{"compound": "dissociative electron ionisation of an isolated InH2(OH2) molecule giving neutral InH(OH2), H⁺ and 2 outgoing electrons", "method": "ωB97M-V//ωB97X-D3(BJ)", "remark": "not checked against measurements", "thermochemical threshold energy at 0 K [eV]": 14.99}
{"compound": "atomic Al adsorbed on Al-terminated Al3Ti(110)", "method": "optB88-vdW//rev-vdW-DF2", "remark": "the same calculation in rev-vdW-DF2 missed its lab check", "formation energy (against Al(s)) [eV]": 0.00}
{"compound": "gas-phase reaction Si(CH3)3(OH) → Si(CH3)2(O) + CH4", "method": "PBE0-D3(BJ)", "remark": "not checked against measurements", "reaction enthalpy at 298 K [kJ/mol]": 170.5, "reaction entropy at 298 K and 1 bar [J/(mol K)]": 138}
{"compound": "gaseous Ta(NtBu)I3", "method": "PBE0-D3(BJ)", "Ta-N distance (centre to ligand) [Å]": 1.732, "Ta-I distance (centre to ligand) [Å]": 2.641, "intrinsic atomic orbital charge on the central Ta [e]": 0.94, "Bader charge on the central Ta [e]": 2.10}
{"compound": "TiAl3-type TaPd3", "method": "r²SCAN", "remark": "not checked against measurements", "share of the projected density of states at the Fermi level (Ta s orbitals) [%]": 4, "share of the projected density of states at the Fermi level (Ta p orbitals) [%]": 3, "share of the projected density of states at the Fermi level (Ta d orbitals) [%]": 45, "share of the projected density of states at the Fermi level (Pd s orbitals) [%]": 6, "share of the projected density of states at the Fermi level (Pd p orbitals) [%]": 10, "share of the projected density of states at the Fermi level (Pd d orbitals) [%]": 31}
{"compound": "Si–N bond rupture upon H3PO4 attack on the silicon nitride model compound SiF3-NHSiH3 in aqueous media", "system": "3 further explicit waters, etchant at 1 mol/L, associative path", "method": "PBE0-D3(BJ)/SMD//B3LYP-D4", "remark": "this method missed its lab check; ωB97M-V's Si-N barriers are far below those from measured etch rates", "Gibbs energy barrier at 25 °C (largest rise from the reactants or any minimum reached first) [kJ/mol]": 42.0, "log10 of the Eyring rate per bond in s⁻¹ (25 °C, 1 mol/L of etchant)": 5.4}
{"compound": "gas-phase abstraction Pt(CH3)2(cod) + Cl → Pt(CH2)(CH3)(cod) + HCl", "system": "cod: 1,5-cyclooctadiene", "method": "ωB97X-D3(BJ)", "reaction entropy at 298 K and 1 bar [J/(mol K)]": 29.2, "zero-point contribution to the reaction enthalpy [kJ/mol]": -16.5}
{"compound": "4H-SiC (P63mc) with As on 2.78% of the Si sites (1.3×10²¹ cm⁻³)", "system": "periodic array of neutral dopants, site beside 4 C (quasi-cubic), at the undoped r2SCAN lattice, site symmetry 3m, no spin-orbit coupling", "method": "r²SCAN", "remark": "not checked against measurements; another form is close in energy, and other methods may prefer it", "shift of the valence band edge on doping (aligned at the host's cores) [eV]": -0.043, "spectral weight kept by the valence band edge [%]": 99, "share of the valence band edge on As [%]": 0.4, "shift of the conduction band edge on doping (aligned at the host's cores) [eV]": -0.075, "spectral weight kept by the conduction band edge [%]": 99, "share of the conduction band edge on As [%]": 3.6}
{"compound": "homonuclear pair of neutral chromium atoms in isolation", "system": "lowest electronic state found, relative to the separate atoms", "method": "scalar-relativistic ωB97M-V", "remark": "not checked against measurements", "interaction energy (1.1 Å apart) [eV]": 25.87, "interaction energy (1.2 Å apart) [eV]": 13.43, "interaction energy (1.3 Å apart) [eV]": 6.864, "interaction energy (1.4 Å apart) [eV]": 3.632, "interaction energy (1.5 Å apart) [eV]": 1.951, "interaction energy (1.6 Å apart) [eV]": 1.062}
{"compound": "amorphous InGaZnO_x (In/Ga/Zn molar ratio 1/3/2)", "system": "O atom (bonded to 2 Ga and 1 Zn; 2.97 Å from the defect) at an O vacancy (charge 0; the missing O was bonded to 3 Ga; nearest metals Ga at 1.4 Å, Ga at 1.7 Å, Ga at 1.9 Å, Zn at 3.5 Å and Zn at 3.5 Å)", "method": "r²SCAN", "remark": "not checked against measurements; a learned potential made the glass; with the core hole its sign may differ", "initial-state O 1s binding-energy shift (relative to its element's mean in the defect-free film) [eV]": -0.12, "initial-state O 1s binding-energy shift (relative to the same atom without the defect) [eV]": -0.26}
{"compound": "α-quartz silicon(IV) oxide", "system": "Zr_Si-V_O associate, charge -1, spin 1/2, about C1 symmetry, nucleus: O with 2 Si at 1.60 to 1.68 Å, 3.91 Å from the atom with the most spin", "method": "PBEsol on HSE06 geometries", "isotropic ¹⁷O hyperfine coupling a [MHz]": -8.81, "axial ¹⁷O hyperfine coupling b (A∥ = a + 2b) [MHz]": -2.10, "quadrupole coupling eQVzz/h of ¹⁷O [MHz]": -4.64, "net spin on the atom (in its Voronoi cell) [electrons]": 0.020}
{"compound": "a free-standing (101) film of 8 cation layers cut from polar orthorhombic (Pca21) ZrO2", "system": "polar axis c, at +1.5% biaxial strain, with 1 × (OH⁻ added on the positive face and H⁺ added on the negative face) per 38 Å² cell", "method": "r2SCAN+rVV10", "remark": "not checked against measurements", "effective coordination number in cation layer 7 (counted from the polarization's positive face)": 6.4, "effective coordination number in cation layer 8 (counted from the polarization's positive face)": 4.9}
{"compound": "Si(100)-(2×1), with one Cl on each dimer atom", "system": "one impact of a neutral 25 eV Ar atom, incident along the normal, aimed at a point 0.1 Å from the middle of the widest gap between the top atoms, on a line that passes 1.90 Å from Si 1.2 Å below the top and 0.15 Å from Si 2.5 Å below the top, slab at 0 K, depths below the host's highest atom, negative above it", "method": "r2SCAN molecular dynamics", "remark": "one trajectory, not a mean", "distance from the projectile to its nearest atom (at 37.3 fs) [Å]": 2.75, "distance from the projectile to its nearest atom (at 43.4 fs) [Å]": 2.37, "distance from the projectile to its nearest atom (at 56.9 fs) [Å]": 1.61, "distance from the projectile to its nearest atom (at 102.7 fs) [Å]": 2.87, "distance from the projectile to its nearest atom (at 268.3 fs) [Å]": 2.62, "distance from the projectile to its nearest atom (at 388 fs) [Å]": 3.10}
{"compound": "AlI adsorbed on the Al/Rh termination of RhAl(110)", "method": "rev-vdW-DF2", "remark": "this method missed its lab check on binding energies", "harmonic free energy of adsorption at 10 Pa (200 °C) [eV]": -1.86, "harmonic free energy of adsorption at 10 Pa (300 °C) [eV]": -1.61, "harmonic free energy of adsorption at 10 Pa (400 °C) [eV]": -1.36}
{"compound": "HfPtAl", "space_group": "P-62c", "system": "r2SCAN structure", "method": "HSE06", "mean Fermi velocity [×10⁵ m/s]": 2.67}
{"compound": "gaseous WCl5(NCMe)⁺", "system": "singlet, cation of: (acetonitrile)pentachlorotungsten", "method": "ωB97X-D3(BJ)", "zero-point energy [eV]": 1.502}
{"compound": "InGaZnO4", "space_group": "P2/m", "system": "Hf on In's site next to interstitial O, with its cations ordered, in its lowest form at each charge", "method": "HSE06", "remark": "the supercell may bias an open shell's anisotropy; not checked against measurements", "transition level above the valence band top at a hydrostatic volume change of -1.5% (+2/+1) [eV]": 0.480, "transition level above the valence band top at a hydrostatic volume change of +1.5% (+2/+1) [eV]": 0.658, "transition level above the valence band top at -2% biaxial strain in the (001) plane (+2/+1) [eV]": 0.893, "transition level above the valence band top at -1% strain under uniaxial stress along [100] (+2/+1) [eV]": 0.609, "transition level above the valence band top at +1% strain under uniaxial stress along [100] (+2/+1) [eV]": 0.532}
{"compound": "reaction 1/2 [RhCl(CO)2]2(g) + 1/2 H2O(g) → Rh(s) + 1/2 CO2(g) + 3/2 CO(g) + HCl(g)", "method": "ωB97M(2) with measured sublimation enthalpies", "remark": "the same calculation in ωB97M-V missed its lab check", "reaction enthalpy at 298 K [eV]": 0.87}
{"compound": "θ-CuAl2(001) slab with one C atom substituted at the Cu site 3.5 Å below its Al-terminated surface", "system": "C relaxes off the site", "method": "rev-vdW-DF2", "height of C above the clean surface's top atoms [Å]": -4.33, "displacement of C from the lattice site [Å]": 2.12, "distance from C to the nearest Al [Å]": 1.94, "Bader charge of C [e]": -2.54, "largest displacement of a host atom [Å]": 0.54}
{"compound": "a-InZnO (In:Zn = 1:1)", "system": "O atom (neighbours Zn at 1.90 Å (which has 4 O), Zn at 2.04 Å (4 O), In at 2.11 Å (6 O), In at 2.21 Å (6 O)), defect-free, quenched sample 1, 1 eV broadening, energy scale calibrated to ZnO's measured peak", "method": "LAK with a full core hole on r2SCAN geometries", "remark": "not checked against measurements; a learned potential made the glass", "peak cross-section of the O K-edge absorption (1st of 2 peaks) [Mb]": 0.78, "peak cross-section of the O K-edge absorption (2nd of 2 peaks) [Mb]": 0.91}
{"compound": "Ir(111)-(2×2) with 0.25 ML of O in fcc sites", "system": "C atom (in C4H10AlO; bonded to 3 H and C; C-C 1.51 Å) of reacted AlMe2(OiPr) (split into C4H10AlO (on Ir and O) and CH3 (on O)), coverage 0.98 per nm²", "method": "RPBE ΔSCF on r2SCAN+rVV10 geometries", "remark": "not checked against measurements; other products may be lower", "core-level C 1s binding-energy shift (relative to C bonded to 3 H and C in gaseous AlMe2(OiPr), after adding the adsorbate-free surface's work function) [eV]": -0.80}
{"compound": "gas-phase reaction Rh(CO)3(NO) → Rh(CO)2(NO) + CO", "method": "PBE0-D3(BJ)", "Rh-C distance to the leaving ligand in the reactant [Å]": 1.951, "total Wiberg-Mayer bond order to the leaving ligand": 0.66, "relaxed force constant of the bond that breaks [N/m]": 179, "Bader charge on the leaving ligand in the reactant [e]": -0.10, "electronic dissociation energy to unrelaxed fragments [kJ/mol]": 141}
{"compound": "ligand-exchange equilibrium [Ge(OH)5]⁻ + C2H5NO2 ⇌ [Ge(C2H4NO2)(OH)4]⁻ + H2O in water", "system": "ligand, in any protonation state: glycinate", "method": "ωB97M-V/SMD//B3LYP-D4 with 12 explicit outer waters", "remark": "not checked against measurements, and ωB97M-V/SMD's mean absolute error on binding constants is 1.8 log units", "log10 of the equilibrium constant at 25 °C": 5.3, "standard Gibbs energy of reaction at 25 °C [kJ/mol]": -30.0}
{"compound": "a-InZnO (In:Zn = 1:2)", "system": "O atom (neighbours Zn at 2.03 Å (which has 5 O), In at 2.15 Å (6 O), Zn at 2.17 Å (5 O), In at 2.20 Å (5 O); 2.46 Å from the defect) at interstitial H (charge 0; as H on metal; nearest metals Zn at 2.2 Å, In at 2.5 Å, In at 2.6 Å, In at 2.9 Å and Zn at 3.0 Å)", "method": "LAK on r2SCAN geometries", "remark": "a learned potential made the glass; the structure isn't a minimum in HSE06; this form is never the stable one in HSE06", "isotropic ¹⁷O hyperfine coupling [MHz]": -18.7, "principal ¹⁷O hyperfine value (smallest in size) [MHz]": -4.6, "principal ¹⁷O hyperfine value (middle in size) [MHz]": -4.8, "principal ¹⁷O hyperfine value (largest in size) [MHz]": -46.7}
{"compound": "amorphous In-Ga-Zn oxide (In:Ga:Zn = 3:1:1)", "system": "O atom (bonded to 3 In and 1 Zn; 2.85 Å from the defect) at interstitial H (charge -1; as a hydroxyl; nearest metals In at 2.5 Å, In at 2.6 Å, In at 2.7 Å, Zn at 2.8 Å and In at 2.8 Å)", "method": "HSE06 on r2SCAN geometries", "remark": "such values missed their lab check; a learned potential made the glass; metals trap two of the electrons, and in HSE06 such forms are almost never as stable as charge +1; includes a lasting rearrangement of the glass", "quadrupole coupling C_Q of ¹⁷O [MHz]": 3.23}
{"compound": "pristine Ru(0001)", "system": "reaction Si(nPr)Cl3 → SiC3H7* + Cl* + Cl* + Cl* (Si(nPr)Cl3 = trichloro(propyl)silane), 1.01 nm² cell, gas at 10 Pa", "method": "transition-state theory on r2SCAN+rVV10", "remark": "this method missed its lab check on sticking probabilities; with estimated vibrations", "log10 of the prefactor of the reaction from the adsorbed state in s⁻¹ (250 °C)": 12.8, "log10 of the rate constant of the reaction from the adsorbed state in s⁻¹ (250 °C)": 6.5}
{"compound": "wurtzite aluminium nitride", "system": "O_N-V_Al associate, charge 0, spin 1, about Cs symmetry, nucleus: Al with 4 N at 1.82 to 1.92 Å, 3.14 Å from the atom with the most spin, mean of 2 alike", "method": "PBEsol on HSE06 geometries", "quadrupole coupling eQVzz/h of ²⁷Al [MHz]": -5.95, "net spin on the atom (in its Voronoi cell) [electrons]": 0.001}
{"compound": "hydroxylated alpha-Al2O3 (0001) surface with 15.3 bridging OH groups per square nanometre", "system": "reaction O-AlMe(OiPr)* + O3 → O-Al(OiPr)(OOOMe)* (oxidant's insertion; following O-H* + AlMe2(OiPr) → O-AlMe(OiPr)* + CH4; the grafted Al is bonded to one O and one OH of the surface), 1.37 nm² cell", "method": "HSE06-D3(BJ)//r2SCAN+rVV10", "remark": "not checked against measurements", "reaction energy (from the separated reactants to the product) [eV]": -3.51, "reaction energy (from the separated reactants to the product, at the best site found) [eV]": -3.61}
{"compound": "pristine Cu(111)", "system": "SiH2I2 adsorbed, 0.88 nm² cell, gas at 10 Pa", "method": "transition-state theory on r2SCAN+rVV10", "remark": "the adsorbed molecule has a nearly broken bond", "log10 of the equilibrium fractional coverage by the intact molecule, ignoring reactions (250 °C)": 0.0}
{"compound": "a-InGaO (In:Ga = 1:1)", "system": "O atom (bonded to 1 In and 2 Ga; 2.51 Å from the defect) at an O vacancy (charge 0; the missing O was bonded to 2 In and 1 Ga; nearest metals In at 1.6 Å, In at 1.8 Å, Ga at 2.2 Å, Ga at 3.6 Å and Ga at 3.7 Å)", "method": "HSE06 on r2SCAN geometries", "remark": "such values missed their lab check; a learned potential made the glass", "quadrupole coupling C_Q of ¹⁷O [MHz]": 5.24}
{"compound": "an isolated pair of neutral B and Tc atoms", "system": "lowest electronic state found, head-on collision, by centre-of-mass energy", "method": "scalar-relativistic Hartree-Fock", "remark": "not checked against measurements", "distance of closest approach (at 3 eV) [Å]": 1.404, "distance of closest approach (at 10 eV) [Å]": 1.219, "distance of closest approach (at 30 eV) [Å]": 1.026, "distance of closest approach (at 100 eV) [Å]": 0.793, "distance of closest approach (at 300 eV) [Å]": 0.581, "distance of closest approach (at 1000 eV) [Å]": 0.3806}
{"compound": "Mg5In2", "space_group": "Ibam", "system": "r2SCAN structure, axes c < a < b", "method": "LAK", "ballistic conductance per area (across the (111) plane) [×10¹⁵ S/m²]": 0.492}